* Cu2MgCd3O6 in P31m, trigonal: PET-OMat-S (machine-learned potential) isotropic shear modulus μ (Hill approximation) 18.47 GPa, Young's modulus (Voigt–Reuss–Hill average) 52.09 GPa, elastic stiffness constant C11 119.7 GPa, elastic stiffness constant C12 82.50 GPa, elastic stiffness constant C13 79.67 GPa, elastic stiffness constant C33 150.4 GPa
* ZnIn2Se4 in I-4: PET-OMAD-S (machine-learned potential) isotropic shear modulus μ (Hill approximation) 17.89 GPa, Young's modulus (Voigt–Reuss–Hill average) 45.47 GPa, elastic stiffness constant C11 46.32 GPa, elastic stiffness constant C12 27.46 GPa, elastic stiffness constant C13 25.35 GPa, elastic stiffness constant C33 48.13 GPa